Calculated properties

the Si vacancy on Hf/Si-terminated CuAl2-type Hf2Si(211), ideal cut, lowest-energy termination by PBEsol (remark: the same calculation in r2SCAN missed its lab check on pure metals' adatoms; this ideal face wouldn't be stable in equilibrium) => energy barrier to migration parallel to [$\bar{1}$11] 2.41 eV, activation energy for diffusion along [$\bar{1}$11] (formation + migration), stoichiometric crystal at 300 °C 3.23 eV
wurtzite AlN (P63mc), Ru migration by the interstitial mechanism, path: the lowest for long-range travel within one plane, charge +2 by PBEsol (remark: not checked against measurements) => diffusion barrier 3.17 eV
C (Fd-3m), H migration by the interstitial mechanism, path: the lowest for long-range travel, charge -1 by r2SCAN => diffusion barrier 2.46 eV
diffusion of the Si self-interstitial along the (103)[010] symmetric tilt grain boundary in C11b WSi2 by r2SCAN (remark: not checked against measurements) => [010] migration barrier 0.49 eV, [$\bar{3}$01] migration barrier 2.15 eV, lowest activation energy for migration along the boundary minus that in the bulk 0.05 eV, migration barrier in the easiest direction minus the bulk's, plus the segregation energy -1.66 eV
diffusion of the Cu self-interstitial along the (101)[010] symmetric tilt grain boundary in θ-CuAl2 by PBEsol (remark: not checked against measurements; a lower structure of the clean boundary exists) => [010] migration barrier 0.92 eV, [$\bar{1}$01] migration barrier 0.92 eV, lowest activation energy for migration along the boundary minus that in the bulk 0.24 eV, migration barrier in the easiest direction minus the bulk's, plus the segregation energy -0.55 eV
Mo2C (Pbcn), Al migration by the interstitial mechanism, axes a < c < b by optB86b-vdW on r2SCAN geometries (remark: not checked against measurements) => migration barrier E$_{m}$ (∥ [001]) 1.00 eV, activation energy for migration in three dimensions 1.74 eV, E$_{sol}$ of Al at the highest saddle point (μ_Al = E$_{bulk}$) 5.35 eV
zirconium nitride (Fm$\bar{3}$m), vacancy-mediated migration of Cu, on the N sublattice, in a pair with one N vacancy by HSE06 on r2SCAN geometries (remark: not checked against measurements; a hybrid on so coarse a k-mesh is unreliable in a metal; activation energies built on it missed their lab check) => activation energy for migration in three dimensions 2.99 eV
TiTaN2 (I41/amd), Al migration by the vacancy mechanism, an ordered alloy, on N's site, paired with a vacancy of N by HSE06 on r2SCAN geometries (remark: not checked against measurements; a hybrid on so coarse a k-mesh is unreliable in a metal; activation energies built on it missed their lab check) => migration barrier E$_{m}$ (∥ [010]) 1.38 eV